Computed values

Au1 C1 Zr2 (space group P2$_1$/m) was studied in r2SCAN meta-GGA, where its D(E) averaged from about 0.4 eV below to about 0.4 eV above E$_F$ equals 0.557 states/eV per atom.